| formula | symmetry | functional | reflectance at 450 nm [%] | reflectance at 550 nm [%] | reflectance at 633 nm [%] | reflectance at 650 nm [%] |
|---|---|---|---|---|---|---|
| intermetallic Mg$_5$ZnGa | No. 123 | r²SCAN | 80 | 79 | 82 | 82 |